monoclinic C5H8Se3 (space group C2/c, No. 15) was studied in rVV10, where its electron effective mass m* equals 2.46 m_0. y-Y2Si2O7 (+2% (001) biaxial strain, out-of-plane dimension fixed) was studied in DFT-PBEsol, where its electron effective mass m* equals 0.47 m_0.